Calculated properties

| compound | symmetry | method | shear elastic modulus [GPa] | modulus of elasticity [GPa] |
|---|---|---|---|---|
| AsS5Br | P1 | r2SCAN+rVV10 | 6 | 15 |
| KSn3As3 | Pnma | r2SCAN+rVV10 | 17 | 41 |
| Ba5Sb4 | Cmce | r²SCAN | 16 | 40 |
| Zr2Ge | Pnma | r²SCAN | 58 | 150 |
| Co3GaSn5 | C2/m | r²SCAN | 47 | 119 |
| copper(II) iodate | P21/m | r2SCAN+U+rVV10 | 26 | 64 |
| ilmenite-type zinc metagermanate | R-3 | r²SCAN | 63 | 169 |
| Ti3FeAs2 | P21/m | r²SCAN | 82 | 207 |